DFT results

| Formula | Symmetry | Case | Theory | Remark | Result |
|---|---|---|---|---|---|
| Nb1 Rh2 Ti5 | #115 | - | PBEsol+DMFT | - | largest paramagnetic-state d-shell local moment at long times 0.213 Bohr magnetons; largest instantaneous d-shell magnetic moment 1.753 Bohr magnetons; ratio of the quasiparticle effective mass to the band mass 1.195 |
| ilmenite-type MnNiO3 | R-3 | -3% biaxial strain in the (0001) plane | PBEsol+DMFT | - | largest paramagnetic-state d-shell local moment at long times 2.909 Bohr magnetons; largest instantaneous d-shell magnetic moment 3.101 Bohr magnetons |
| Ga1 Ni1 Sr1 Zn1 | #160 | at the lattice parameters of SrAgZnGa | PBEsol+DMFT | - | largest paramagnetic-state d-shell local moment at long times 0.065 Bohr magnetons; largest instantaneous d-shell magnetic moment 0.925 Bohr magnetons; ratio of the quasiparticle effective mass to the band mass 1.163 |
| TiTa3 | P4/nmm | - | PBEsol+DMFT | - | largest paramagnetic-state d-shell local moment at long times 0.311 Bohr magnetons; largest instantaneous d-shell magnetic moment 1.659 Bohr magnetons; ratio of the quasiparticle effective mass to the band mass 1.101 |
| Ni1 Sb1 Zr2 | #38 | - | PBEsol+DMFT | - | largest paramagnetic-state d-shell local moment at long times 0.112 Bohr magnetons; largest instantaneous d-shell magnetic moment 1.033 Bohr magnetons; ratio of the quasiparticle effective mass to the band mass 1.131 |
| BaLaNi2P2 | P-3m1 | - | PBEsol+DMFT | - | largest paramagnetic-state d-shell local moment at long times 0.077 Bohr magnetons; largest instantaneous d-shell magnetic moment 0.976 Bohr magnetons; ratio of the quasiparticle effective mass to the band mass 1.273 |
| Cu1 Li1 O4 Sr2 | #123 | - | PBEsol+DMFT | - | largest paramagnetic-state d-shell local moment at long times 0.015 Bohr magnetons; largest instantaneous d-shell magnetic moment 0.803 Bohr magnetons |
| Ge1 Nb2 Si1 Ta2 | #99 | - | PBEsol+DMFT | - | largest paramagnetic-state d-shell local moment at long times 0.055 Bohr magnetons; largest instantaneous d-shell magnetic moment 1.701 Bohr magnetons; ratio of the quasiparticle effective mass to the band mass 1.032 |
| Fe1 Mg1 O2 | #123 | - | PBEsol+DMFT | - | largest paramagnetic-state d-shell local moment at long times 3.839 Bohr magnetons; largest instantaneous d-shell magnetic moment 3.859 Bohr magnetons |
| 1T-niobium ditelluride | #164 | - | PBEsol+DMFT | - | largest paramagnetic-state d-shell local moment at long times 0.230 Bohr magnetons; largest instantaneous d-shell magnetic moment 1.774 Bohr magnetons; ratio of the quasiparticle effective mass to the band mass 1.149 |
| PtRhAl2 | I-4m2 | - | PBEsol+DMFT | - | largest paramagnetic-state d-shell local moment at long times 0.041 Bohr magnetons; largest instantaneous d-shell magnetic moment 1.121 Bohr magnetons; ratio of the quasiparticle effective mass to the band mass 1.054 |
| Bi1 In2 Ni1 Sn1 | #156 | - | PBEsol+DMFT | - | largest paramagnetic-state d-shell local moment at long times 0.053 Bohr magnetons; largest instantaneous d-shell magnetic moment 0.950 Bohr magnetons; ratio of the quasiparticle effective mass to the band mass 1.089 |
| Al3 Nb2 W1 | #166 | - | PBEsol+DMFT | - | largest paramagnetic-state d-shell local moment at long times 0.118 Bohr magnetons; largest instantaneous d-shell magnetic moment 1.745 Bohr magnetons; ratio of the quasiparticle effective mass to the band mass 1.085 |
| zincblende cobalt mononitride | - | -3% [110] uniaxial strain | PBEsol+DMFT | - | largest paramagnetic-state d-shell local moment at long times 0.280 Bohr magnetons; largest instantaneous d-shell magnetic moment 1.640 Bohr magnetons; ratio of the quasiparticle effective mass to the band mass 1.456 |
| CoPt7Ge2 | Cm | - | PBEsol+DMFT | - | largest paramagnetic-state d-shell local moment at long times 1.548 Bohr magnetons; largest instantaneous d-shell magnetic moment 1.812 Bohr magnetons; ratio of the quasiparticle effective mass to the band mass 3.429 |
| Al1 Co1 Mn2 | #216 | -1% [001] uniaxial strain | PBEsol+DMFT | - | largest paramagnetic-state d-shell local moment at long times 3.153 Bohr magnetons; largest instantaneous d-shell magnetic moment 3.411 Bohr magnetons |
| C1 Mo2 Si2 Sr1 | #123 | - | PBEsol+DMFT | - | largest paramagnetic-state d-shell local moment at long times 0.173 Bohr magnetons; largest instantaneous d-shell magnetic moment 1.725 Bohr magnetons; ratio of the quasiparticle effective mass to the band mass 1.157 |
| iron(III) tantalate (FeTaO4) | #119 | - | PBEsol+DMFT | - | largest paramagnetic-state d-shell local moment at long times 4.707 Bohr magnetons; largest instantaneous d-shell magnetic moment 4.735 Bohr magnetons |
| CoAl4 | I4/mmm | +3.38% shear strain between [110] and [001] | PBEsol+DMFT | - | largest paramagnetic-state d-shell local moment at long times 0.138 Bohr magnetons; largest instantaneous d-shell magnetic moment 1.298 Bohr magnetons; ratio of the quasiparticle effective mass to the band mass 1.176 |
| Cu5 Ni1 | #10 | - | PBEsol+DMFT | - | largest paramagnetic-state d-shell local moment at long times 0.152 Bohr magnetons; largest instantaneous d-shell magnetic moment 0.976 Bohr magnetons; ratio of the quasiparticle effective mass to the band mass 1.337 |
| Mo1 Nb1 O4 | #113 | - | PBEsol+DMFT | - | largest paramagnetic-state d-shell local moment at long times 0.566 Bohr magnetons; largest instantaneous d-shell magnetic moment 1.675 Bohr magnetons; ratio of the quasiparticle effective mass to the band mass 1.531 |
| 2-MnP4 | P-1 | - | PBEsol+DMFT | - | largest paramagnetic-state d-shell local moment at long times 0.074 Bohr magnetons; largest instantaneous d-shell magnetic moment 1.676 Bohr magnetons |
| Ga3 Mn1 Ni4 | #166 | - | PBEsol+DMFT | - | largest paramagnetic-state d-shell local moment at long times 3.537 Bohr magnetons; largest instantaneous d-shell magnetic moment 3.689 Bohr magnetons |
| Al4 Ni5 Si1 | #123 | - | PBEsol+DMFT | - | largest paramagnetic-state d-shell local moment at long times 0.044 Bohr magnetons; largest instantaneous d-shell magnetic moment 0.951 Bohr magnetons; ratio of the quasiparticle effective mass to the band mass 1.140 |
| Nb1 Pt1 Ta2 | #225 | - | PBEsol+DMFT | - | largest paramagnetic-state d-shell local moment at long times 0.000 Bohr magnetons; largest instantaneous d-shell magnetic moment 1.667 Bohr magnetons; ratio of the quasiparticle effective mass to the band mass 1.018 |
| Co1 Fe3 Ni2 | #123 | - | PBEsol+DMFT | - | largest paramagnetic-state d-shell local moment at long times 2.089 Bohr magnetons; largest instantaneous d-shell magnetic moment 2.508 Bohr magnetons |
| FeRuIr6 | Cmmm | - | PBEsol+DMFT | not the ground state | largest paramagnetic-state d-shell local moment at long times 1.218 Bohr magnetons; largest instantaneous d-shell magnetic moment 2.182 Bohr magnetons; ratio of the quasiparticle effective mass to the band mass 1.483 |
| C4 Ti4 W1 | #87 | - | PBEsol+DMFT | - | largest paramagnetic-state d-shell local moment at long times 0.059 Bohr magnetons; largest instantaneous d-shell magnetic moment 1.516 Bohr magnetons; ratio of the quasiparticle effective mass to the band mass 1.057 |
| platinum manganese (MnPt) | #51 | - | PBEsol+DMFT | - | largest paramagnetic-state d-shell local moment at long times 3.927 Bohr magnetons; largest instantaneous d-shell magnetic moment 4.032 Bohr magnetons |
| Hg1 V3 | #223 | - | PBEsol+DMFT | - | largest paramagnetic-state d-shell local moment at long times 0.633 Bohr magnetons; largest instantaneous d-shell magnetic moment 2.039 Bohr magnetons; ratio of the quasiparticle effective mass to the band mass 1.705 |
| C4 Nb1 Ta5 | #83 | - | PBEsol+DMFT | - | largest paramagnetic-state d-shell local moment at long times 0.070 Bohr magnetons; largest instantaneous d-shell magnetic moment 1.664 Bohr magnetons; ratio of the quasiparticle effective mass to the band mass 1.020 |
| Ir3 Mg1 V2 | #123 | - | PBEsol+DMFT | - | largest paramagnetic-state d-shell local moment at long times 0.344 Bohr magnetons; largest instantaneous d-shell magnetic moment 1.844 Bohr magnetons; ratio of the quasiparticle effective mass to the band mass 1.274 |